Task: estimate the DFT (r2SCAN) result for complex of one oxygen vacancy and 2 hydrogen atoms near the a-Al2O3/a-SiO2 interface (z = 2.6 Å into amorphous Al2O3, with z = 0 at interface 1) (remark: one site in one model; the passivant doesn't stay bonded at the defect; includes a wider rearrangement of the stack; an unsure charge correction; the same calculation in HSE06 missed its lab check).
Answer: thermodynamic charge-state transition energy (+4/+2) measured from the valence band top of amorphous Al2O3 0.80 eV

Task: estimate the hybrid DFT (HSE06) result for interstitial O near the Al2O3/GaN(0001) interface (0.1 Å into the amorphous Al2O3 from interface 2, the N face, (000-1), of GaN against Al2O3, bonded to 3 Al at charge 0, bonded to 3 Al at charge -2) (remark: one site in one model; a metastable level; includes a wider rearrangement of the stack; the defect moves or rebonds away from this site; not converged with the cell's size; its depth differs with its charge; this method missed its lab check).
Answer: thermodynamic charge-state transition energy (-1/-2) measured from the valence band top of amorphous Al2O3 2.37 eV and depth of the (-1/-2) defect level below the conduction band edge of amorphous Al2O3 3.07 eV

Task: estimate the hybrid DFT (HSE06) result for Ga_As near the Al2O3/In0.5Ga0.5As(110) interface (distance into In0.5Ga0.5As from interface 2 of 9.1 Å, interface 2 being the lower (110) face of In0.5Ga0.5As against Al2O3, neighbours 2 Ga + 2 In) (remark: one site in one model; this method missed its lab check).
Answer: thermodynamic charge-state transition energy (-1/-2) measured from the valence band top of amorphous Al2O3 3.89 eV and depth of the (-1/-2) defect level below the conduction band edge of amorphous Al2O3 1.54 eV